Simulation summary

At the rev-vdW-DF2 level, the band of the rock of CH3 bonded to C (mixed with the twist of CH2 bonded to C and three Mo; the lower in wavenumber of 2 such; one mode per cell) at the reacting site before the step Et* → CH2=CH2* + H* (earlier: Et is adsorbed alone) on bare Mo(110) surface (supercell cross-section 1.1 nm²) (remark: not checked against measurements) shows an infrared intensity (per cell, field normal to the surface) of 0.0 km/mol.